Simulation summary

compound, space group, case, method, calculated E_g (direct) [eV]
BiSb3S6, Cm, at 0.5 gigapascals, HISS, 1.203
LiMgAlO3, Imm2, -, ωB97X, 12.56
Cd2Sn2P3Sb, C2, +1.5% biaxial strain in the (010) plane, r²SCAN, 0.367
CaY2SnO6, R3, -, DFT-LDA, 3.643